Simulation summary

We ran HSE06 on r2SCAN geometries on 3C-SiC (F-43m) with Pb on 3.12% of the C sites (1.5×10²¹ cm⁻³) (periodic array of neutral dopants, at the undoped r2SCAN lattice, no spin-orbit coupling) (remark: not checked against measurements; the valence band edge is ill-defined) and found that its calculated mean energy of the second-lowest impurity band in the gap (above the valence band edge) is 1.14 eV, its calculated bottom of the second-lowest impurity band in the gap (above the valence band edge) is 0.95 eV, its calculated top of the second-lowest impurity band in the gap (above the valence band edge) is 1.29 eV, its filling of the second-lowest impurity band in the gap is 100 %, its share on Pb of the second-lowest impurity band in the gap is 31 % and its share on Pb's neighbors of the second-lowest impurity band in the gap is 21 %.
When Zn$_{2}$SnO$_{4}$ (P$_{4122}$) with 12.5% of the Zn sites occupied by Hf (3.1×10²¹ cm⁻³) (neutral dopants periodically arranged on sites of symmetry 1 with 6-fold oxygen coordination, undoped lattice constants from r2SCAN, SOC omitted) is calculated with r²SCAN (remark: not checked against measurements; another form is close in energy, and other methods may prefer it), the calculated mean energy of the second-lowest impurity band in the gap (above the valence band edge) is 2.40 eV, the calculated bottom of the second-lowest impurity band in the gap (above the valence band edge) is 1.43 eV, the calculated top of the second-lowest impurity band in the gap (above the valence band edge) is 2.80 eV, the filling of the second-lowest impurity band in the gap is 100 %, the share on Hf of the second-lowest impurity band in the gap is 2 % and the share on Hf's neighbors of the second-lowest impurity band in the gap is 39 %.
We ran r²SCAN on P63mc 4H-SiC with 1.56% substitution of C by Ti (7.6×10²⁰ cm⁻³) (r2SCAN cell dimensions of the dopant-free crystal, periodic neutral dopants, k site 4-fold coordinated by Si, local point group m, spin-orbit effects excluded) (remark: not checked against measurements) and found that its calculated mean energy of the second-lowest impurity band in the gap (above the valence band edge) is 1.75 eV, its calculated bottom of the second-lowest impurity band in the gap (above the valence band edge) is 1.64 eV, its calculated top of the second-lowest impurity band in the gap (above the valence band edge) is 1.82 eV, its filling of the second-lowest impurity band in the gap is 100 %, its share on Ti of the second-lowest impurity band in the gap is 48 % and its share on Ti's neighbors of the second-lowest impurity band in the gap is 23 %.